{"compound": "rock-salt tantalum carbide", "space_group": "No. 225", "system": "molybdenum on the tantalum site (MoTa)", "method": "DFT-r2SCAN", "remark": "not checked against measurements", "relaxation volume [Å3]": -1.3, "strain derivative of the formation energy under tensile biaxial strain in the (001) plane [meV/%]": 43, "strain coefficient of the formation energy for uniaxial stress along [100], tension positive [meV/%]": 18}
{"compound": "monoclinic zirconia", "space_group": "No. 14", "system": "lithium on the zirconium site (LiZr), lowest formation energy configuration for each q", "method": "DFT-r2SCAN", "remark": "a doubtful state; not checked against measurements", "relaxation volume in charge state 0 [Å3]": 3.9}
{"compound": "4H-silicon carbide", "space_group": "No. 186", "system": "carbon divacancy (VC–VC), lowest formation energy configuration for each q", "method": "DFT-r2SCAN", "remark": "not checked against measurements", "relaxation volume in charge state 0 [Å3]": -1.7, "strain derivative of the formation energy in charge state 0 under tensile biaxial strain in the (001) plane [meV/%]": 94, "strain derivative of the defect formation energy for uniaxial stress along [100] (tensile strain positive), charge state 0, minimum over defect orientations [meV/%]": -96, "strain derivative of the defect formation energy for uniaxial stress along [100] (tensile strain positive), charge state 0, maximum over defect orientations [meV/%]": 181}
{"compound": "Al6Re", "space_group": "No. 63", "system": "aluminum vacancy (VAl), site symmetry m.., multiplicity 8", "method": "DFT-r2SCAN", "relaxation volume in a 112-site supercell [Å3]": -3.5}
{"compound": "Al3Li", "space_group": "No. 221", "system": "carbon at an interstitial site (C_i)", "method": "DFT-r2SCAN", "relaxation volume in a 216-site supercell [Å3]": 5.4, "separation between the defect atom and its nearest Al neighbour [angstrom]": 2.00, "Bader charge on the C point-defect atom [e]": -3.24}
{"compound": "iridium (Ir)", "space_group": "No. 225", "system": "scandium substitutional (ScIr)", "method": "DFT-r2SCAN", "relaxation volume in a 216-site supercell [Å3]": 3.1, "separation between the defect atom and its nearest Ir neighbour [angstrom]": 2.74, "Bader charge on the Sc point-defect atom [e]": 1.60}
{"compound": "alpha-quartz SiO2", "space_group": "P3221", "system": "Pt on Si's site, in its lowest form at each charge", "method": "DFT-r2SCAN", "remark": "the spin is unsure; not checked against measurements", "relaxation volume at charge +1, Fermi level at the top of the valence band [Å3]": 1.7, "charge-state +1 relaxation volume, Fermi level pinned to the conduction band edge [Å3]": 16.6}
{"compound": "corundum (alumina)", "system": "aluminum vacancy (VAl), lowest formation energy configuration for each q", "method": "DD-r2SCAN", "remark": "not checked against measurements", "relaxation volume at charge -3, Fermi level at the top of the valence band [Å3]": 6.3, "charge-state -3 relaxation volume, Fermi level pinned to the conduction band edge [Å3]": -17.9, "slope of defect formation energy vs. (001) biaxial tensile strain, charge state -3, Fermi level at VBM [meV/%]": -351, "first derivative of the defect formation energy with respect to tensile strain, [100] uniaxial stress, q = -3, Fermi level pinned at the top of the valence band [meV/%]": -124}